First-principles data

When the orthorhombic Mg2RhNiSb2(010) surface [Ibam, orthorhombic] (d_slab = 6.2 Å) is calculated with PBEsol+DMFT, the largest local d moment surviving at long times in the paramagnet is 0.170 μB, the maximum short-time (τ = 0) d-shell moment is 1.085 μB and the quasiparticle mass enhancement factor m*/m_b is 1.222. We ran r2SCAN50 on SrO2 [Cmcm] and found that its calculated maximum gap around the Fermi energy is 7.760 eV and its calculated energy gap between occupied and unoccupied states is 7.760 eV. We ran DFT (r2SCAN) on ScPb [Pnma] and found that its electronic density of states near the Fermi level (within about 0.4 eV) is 0.634 states/eV per atom. We ran DFT (r2SCAN) on selenium on the nitrogen site (Se_N) (site 4 of 4) in monoclinic ordered Hf0.125Zr0.875N [C2/m, monoclinic] (1 out of 24) and found that its cell parameter a is 5.660 Å, its lattice constant b is 3.265 Å, its cell length c is 21.45 Å, its mean distance between the dopant and its 6 nearest neighbours is 2.589 Å and its change in average atomic volume is 2.838 %.